Q: What does HSE06 with spin-orbit coupling give for tetragonal PbCdGeS$_{4}$ [I$\bar{4}$]?
A: The theoretical energy gap is 1.7 eV.

Q: What does r2SCAN meta-GGA give for triclinic La$_{4}$Sc$_{4}$PS$_{10}$Cl [P1]?
A: The theoretical energy gap is 1.7 eV.